Crystal	Case	Method	Remark	Result
hydroxylated α-cristobalite SiO<sub>2</sub>(101) with 4.9 OH/nm² as single silanols	ordered monolayer of the silanetriol C11H24O3Si (O-H* + R-Si(OH)3 → O-Si(OH)2R* + H2O, R = undec-10-enyl), molecular coverage 4.9 nm⁻², 2 per periodic cell	BEEF-vdW on rev-vdW-DF2 geometries	not checked against measurements; the silanes aren't cross-linked	reaction energy per molecule (from the uncoated surface and the gas, negative if favourable) -1.19 eV
pristine anatase TiO<sub>2</sub>(101)	ordered monolayer of the alcohol C4H10O (R-OH → RO* + H*, R = butyl, H* on a surface anion), molecular coverage 2.58 nm⁻², 1 per periodic cell	BEEF-vdW on rev-vdW-DF2 geometries	not checked against measurements; protons moved, so the layer isn't quite the equation's product	reaction energy per molecule (from the uncoated surface and the gas, negative if favourable) -0.95 eV
bare (100) surface of TiN	ordered monolayer of the thiol C18H38S (R-SH → RS* + ½ H2, R = octadecyl), molecular coverage 3.2 nm⁻², 2 per periodic cell	BEEF-vdW on rev-vdW-DF2 geometries	not checked against measurements	reaction energy per molecule (from the uncoated surface and the gas, negative if favourable) -2.02 eV; work function of the uncoated surface 3.14 eV
clean Co(0001)	ordered monolayer of the thiol C2H6S (R-SH → RS* + ½ H2, R = ethyl), molecular coverage 3.81 nm⁻², 1 per periodic cell	rev-vdW-DF2	not checked against measurements	reaction energy per molecule (from the uncoated surface and the gas, negative if favourable) -1.81 eV; reaction energy per area (from the uncoated surface and the gas, negative if favourable) -6.9 eV/nm²; work function of the uncoated surface 5.23 eV
clean Cu(111)	ordered monolayer of the phosphonic acid C2H7O3P (R-PO(OH)2 → RPO3H* + ½ H2, R = ethyl), molecular coverage 3.64 nm⁻², 1 per periodic cell	r2SCAN+rVV10 on rev-vdW-DF2 geometries	not checked against measurements	reaction energy per molecule (from the uncoated surface and the gas, negative if favourable) -1.72 eV; work function of the uncoated surface 4.95 eV
clean Mo(110)	ordered monolayer of the phosphonic acid C11H25O3P (R-PO(OH)2 → RPO3H* + ½ H2, R = undecyl), molecular coverage 3.58 nm⁻², 1 per periodic cell	rev-vdW-DF2	not checked against measurements	reaction energy per molecule (from the uncoated surface and the gas, negative if favourable) -3.42 eV; reaction energy per area (from the uncoated surface and the gas, negative if favourable) -12.2 eV/nm²; work function of the uncoated surface 4.86 eV
clean Au(111)	ordered monolayer of the phosphonic acid C8H19O3P (R-PO(OH)2 → RPO3H* + ½ H2, R = octyl), molecular coverage 4.58 nm⁻², 1 per periodic cell	BEEF-vdW on rev-vdW-DF2 geometries	not checked against measurements; without the herringbone reconstruction	reaction energy per molecule (from the uncoated surface and the gas, negative if favourable) -0.44 eV; work function of the uncoated surface 5.34 eV
bare (111) surface of Cu<sub>2</sub>O	ordered monolayer of the amine C8H19N (R-NH2 → RNH2*, R = octyl), molecular coverage 3.23 nm⁻², 1 per periodic cell	r2SCAN+rVV10 on rev-vdW-DF2 geometries	not checked against measurements; a non-stoichiometric surface may be more stable; includes a rearrangement of the surface	reaction energy per molecule (from the uncoated surface and the gas, negative if favourable) -2.33 eV
bare monoclinic HfO2(001)	ordered monolayer of the phosphonic acid C10H6F17O3P (R-PO(OH)2 → RPO3H* + H*, R = 1H,1H,2H,2H-perfluorodecyl, H* on a surface anion), 3.79 molecules per nm², 1 per cell	rev-vdW-DF2	not checked against measurements; includes a rearrangement of the surface	reaction energy per molecule (from the uncoated surface and the gas, negative if favourable) -4.14 eV; reaction energy per area (from the uncoated surface and the gas, negative if favourable) -15.7 eV/nm²
hydroxylated α-Al2O3(0001), with 15.3 bridging OH per nm²	ordered monolayer of the silanetriol C12H12O3Si (O-H* + R-Si(OH)3 → O-Si(OH)2R* + H2O, R = biphenyl-4-yl), 3.41 molecules per nm², 2 per cell	optB88-vdW on rev-vdW-DF2 geometries	not checked against measurements; the silanes aren't cross-linked	reaction energy per molecule (from the uncoated surface and the gas, negative if favourable) -1.13 eV
clean (001) surface of monoclinic WO<sub>3</sub>	ordered monolayer of the carboxylic acid C13H10O2 (R-COOH → RCOO* + H*, R = biphenyl-4-yl, H* on a surface anion), molecular coverage 3.69 nm⁻², 2 per periodic cell	rev-vdW-DF2	not checked against measurements; protons moved, so the layer isn't quite the equation's product	reaction energy per molecule (from the uncoated surface and the gas, negative if favourable) -1.88 eV; reaction energy per area (from the uncoated surface and the gas, negative if favourable) -6.9 eV/nm²
clean Ag(111)	ordered monolayer of the thiol C12H26S (R-SH → RS* + ½ H2, R = dodecyl), molecular coverage 4.63 nm⁻², 1 per periodic cell	optB88-vdW on rev-vdW-DF2 geometries	not checked against measurements; without the metal adatoms that real thiolates bind	reaction energy per molecule (from the uncoated surface and the gas, negative if favourable) -2.07 eV
clean W(110)	ordered monolayer of the carboxylic acid C7H6O2 (R-COOH → RCOO* + ½ H2, R = phenyl), molecular coverage 4.72 nm⁻², 2 per periodic cell	r2SCAN+rVV10 on rev-vdW-DF2 geometries	not checked against measurements	reaction energy per molecule (from the uncoated surface and the gas, negative if favourable) -2.69 eV; work function of the uncoated surface 5.02 eV
clean Ru(0001)	ordered monolayer of the phosphonic acid C10H6F17O3P (R-PO(OH)2 → RPO3* + H2, R = 1H,1H,2H,2H-perfluorodecyl), molecular coverage 2.65 nm⁻², 1 per periodic cell	BEEF-vdW on rev-vdW-DF2 geometries	not checked against measurements	reaction energy per molecule (from the uncoated surface and the gas, negative if favourable) -2.23 eV; work function of the uncoated surface 5.24 eV